Task: estimate the GGA-PBE result for Mo₃Cr₂B (No. 213).
Answer: max. atomic spin moment ms 0.000 Bohr magnetons